Computed values

Task: estimate the DFT-PBEsol result for Ga5N2P3 in No. 160 (remark: without LO-TO splitting).
Answer: top zone-centre optical mode 613 1/cm

Q: What does DFT-HSE06 give for CsPb2F5 in I4/mmm (+1.6% uniaxial strain along [100])?
A: The computed band-gap energy is 4.82 eV.

Task: estimate the MS2 result for Pd2LaMgSi in No. 119.
Answer: average DOS within approximately ±0.2 eV of the Fermi level 0.614 states/eV per atom

Task: estimate the SevenNet-0 (machine-learned potential) result for AgRu5MoW in No. 38.
Answer: modulus of rigidity (Hill average) 43.89 GPa, VRH Young's modulus 124.7 GPa, polycrystalline Poisson's ratio ν (Hill average) 0.421, polycrystalline P-wave velocity 5.126 km s⁻¹, transverse sound velocity vt of the polycrystalline aggregate 1.894 km s⁻¹ and Debye temperature ΘD from the average sound velocity 258.7 K

Q: What does r2SCAN+D3(BJ) give for aluminum monotelluride (AlTe) in No. 160 (at 2 GPa)?
A: The average volume per atom is 29.2 Å3/atom.

Task: estimate the r2SCAN+D3(BJ)-ATM result for TaBa2RbO5 in No. 71 (remark: doubtful: it includes the strain energy of another functional's geometry).
Answer: formation enthalpy -2.96 eV atom⁻¹

Q: What does DFT-r2SCAN give for AlIn2PSb2 in No. 8 (at 2 GPa)?
A: The lowest zone-centre optic mode frequency (negative when imaginary) is 48.83 1/cm.

Q: What does DFT-PBEsol give for TaAgCl6 in No. 148 (remark: without LO-TO splitting)?
A: The top zone-centre optical mode is 372 1/cm.

Task: estimate the rSCAN result for BaLaAg2Sb2 in P-3m1 (remark: doubtful: it includes the strain energy of another functional's geometry).
Answer: formation enthalpy -0.87 eV atom⁻¹

Q: What does PET-OMAD-S (machine-learned potential) give for AlInMgSeS3 in No. 1?
A: The bulk elastic modulus is 35 GPa.

Task: estimate the DFT-PBEsol result for SnHgS2 in P3m1 (remark: doubtful: the gap is so narrow that the bands may be inverted).
Answer: hole eff. mass (directional harmonic avg.) 0.457 m₀

Task: estimate the DFT-PBEsol result for HfSr2Se4 in No. 139.
Answer: average volume per atom 28.6 Å3/atom